First-principles data

Formula, Space group, System, Theory, Result
Ta3NbC4, #65, -2% uniaxial strain along [010], PBE, DOS near E_F (about ±0.2 eV) 0.332 states/eV per atom; ΔE vs. the undeformed cell 10.47 meV atom⁻¹; uniaxial stress (tension positive) -15.61 GPa
ScGe2GaTe5, #156, -, r²SCAN, DOS near E_F (about ±0.2 eV) 0.383 states/eV per atom